Simulation summary

hexagonal Cs2S2O6 [P6_3mc] / r²SCAN / electronic permittivity 2.33 / ionic permittivity 3.15 / refractive index 1.53 / birefringence 0.017 / reflectance below the gap 0.044 / electronic polarisability 15.0 Å³ per formula unit [experiment: refractive index 1.523 (at 589 nm, in the basal plane)]
trigonal Be2MgP2 [P-3m1] / HSE / electronic permittivity 8.55 / refractive index 2.92 / birefringence 0.037 / reflectance below the gap 0.240 / electronic polarisability 12.2 Å³ per formula unit
Ca2Ta2O7 [C2/m] / r²SCAN / electronic permittivity 3.20 / ionic permittivity 6.11 / refractive index 1.79 / birefringence 0.087 / reflectance below the gap 0.080 / electronic polarisability 17.8 Å³ per formula unit
monoclinic LiH2PO2 [C2/m] / r2SCAN and r2SCAN+rVV10 (remark: has imaginary modes) / electronic permittivity 2.20 / refractive index 1.48 / birefringence 0.067 / reflectance below the gap 0.038 / electronic polarisability 4.99 Å³ per formula unit / highest polar longitudinal frequency 2403 cm-1
Ga2Se5 [I4/m] / r2SCAN and r2SCAN+rVV10 / electronic permittivity 9.68 / ionic permittivity 13.7 / refractive index 3.11 / birefringence 0.596 / reflectance below the gap 0.264 / electronic polarisability 30.2 Å³ per formula unit
orthorhombic Y2BaS4 [Pnma] / HSE / electronic permittivity 5.25 / refractive index 2.29 / birefringence 0.052 / reflectance below the gap 0.154 / electronic polarisability 25.0 Å³ per formula unit
monoclinic In3BiS4 [Cc] / r2SCAN and r2SCAN+rVV10 / electronic permittivity 9.55 / ionic permittivity 8.00 / refractive index 3.09 / birefringence 0.063 / reflectance below the gap 0.261 / electronic polarisability 35.9 Å³ per formula unit
Na2MoO2F4 [P21/c] / r²SCAN / electronic permittivity 2.24 / ionic permittivity 3.10 / refractive index 1.50 / birefringence 0.065 / reflectance below the gap 0.040 / electronic polarisability 8.89 Å³ per formula unit
CaMgS2 [R-3m] / HSE / electronic permittivity 4.74 / refractive index 2.18 / birefringence 0.006 / reflectance below the gap 0.137 / electronic polarisability 10.7 Å³ per formula unit
Li4WO5 [P-1] / r²SCAN / electronic permittivity 3.69 / ionic permittivity 15.0 / refractive index 1.92 / birefringence 0.101 / reflectance below the gap 0.100 / electronic polarisability 9.99 Å³ per formula unit
MnP2O6 [C2/c] / HSE / electronic permittivity 2.64 / refractive index 1.63 / birefringence 0.019 / reflectance below the gap 0.057 / electronic polarisability 9.22 Å³ per formula unit [experiment: MnP2O6 (amorphous): refractive index 1.577 (at 546.06 nm, melt-quenched glass)]
rhombohedral InAsF6 [R-3] / HSE / electronic permittivity 2.47 / refractive index 1.57 / birefringence 0.014 / reflectance below the gap 0.049 / electronic polarisability 9.51 Å³ per formula unit
monoclinic SnCdAsP [Cc] / r2SCAN and r2SCAN+rVV10 / electronic permittivity 12.3 / ionic permittivity 2.71 / refractive index 3.51 / birefringence 0.092 / reflectance below the gap 0.309 / electronic polarisability 20.0 Å³ per formula unit
Ba2LaInSe5 [Cmc21] / r2SCAN and r2SCAN+rVV10 / electronic permittivity 6.16 / ionic permittivity 7.27 / refractive index 2.48 / birefringence 0.097 / reflectance below the gap 0.181 / electronic polarisability 42.0 Å³ per formula unit
BaGaF5 [P212121] / HSE / electronic permittivity 2.27 / refractive index 1.51 / birefringence 0.019 / reflectance below the gap 0.041 / electronic polarisability 6.91 Å³ per formula unit
C8H22Al2F2N2O8P2 [P-1] / HSE / electronic permittivity 2.23 / refractive index 1.49 / birefringence 0.013 / reflectance below the gap 0.039 / electronic polarisability 29.2 Å³ per formula unit
tetragonal VCa6O8 [I4/mmm] / HSE / electronic permittivity 3.43 / refractive index 1.85 / birefringence 0.012 / reflectance below the gap 0.089 / electronic polarisability 22.2 Å³ per formula unit
orthorhombic VAlZnO4 [Imma] / r2SCAN+U and HSE06 / electronic permittivity 3.80 / ionic permittivity 6.08 / refractive index 1.95 / birefringence 0.124 / reflectance below the gap 0.104 / electronic polarisability 8.11 Å³ per formula unit
orthorhombic WTiO4 [Cmmm] / r2SCAN+U and PBEsol+U (remark: has imaginary modes) / electronic permittivity 7.44 / refractive index 2.73 / birefringence 0.331 / reflectance below the gap 0.215 / electronic polarisability 10.8 Å³ per formula unit / highest polar longitudinal frequency 786 cm-1
triclinic Eu2(C2O4)(HPO3)2·4H2O [P-1] / HSE / electronic permittivity 2.55 / refractive index 1.60 / birefringence 0.088 / reflectance below the gap 0.053 / electronic polarisability 26.4 Å³ per formula unit
hexagonal ZnSrOS [P6_3mc] / r²SCAN / electronic permittivity 4.39 / ionic permittivity 5.77 / refractive index 2.10 / birefringence 0.177 / reflectance below the gap 0.125 / electronic polarisability 9.71 Å³ per formula unit
orthorhombic VAlMgO4 [Imma] / r2SCAN+U and HSE06 (remark: has imaginary modes) / electronic permittivity 3.58 / refractive index 1.89 / birefringence 0.083 / reflectance below the gap 0.095 / electronic polarisability 7.64 Å³ per formula unit / highest polar longitudinal frequency 858 cm-1
triclinic C6H6CdN4O4 [P-1] / HSE / electronic permittivity 2.85 / refractive index 1.69 / birefringence 0.320 / reflectance below the gap 0.066 / electronic polarisability 20.1 Å³ per formula unit
weberite-type CrMgAg2F7 / HSE / electronic permittivity 2.46 / refractive index 1.57 / birefringence 0.011 / reflectance below the gap 0.049 / electronic polarisability 11.2 Å³ per formula unit